DFT results

- alpha-cristobalite SiO₂ (101) surface carrying 4.9 × 10¹⁴ single silanols/cm², band of the symmetric C-H stretch of CH3 bonded to N (one mode per cell) at the reacting site before the step O-Hf(NEtMe)(OH)2* + H2O → O-Hf(OH)3* + HNEtMe (earlier: Hf(NEtMe)4 binds at O-H and loses NEtMe as HNEtMe, then H2O replaces the grafted group's NEtMe with OH, releasing HNEtMe (twice)), in-plane cell area of 1.6 nm²: PBEsol (remark: not checked against measurements) surface-normal component of the infrared intensity per cell 4.5 km/mol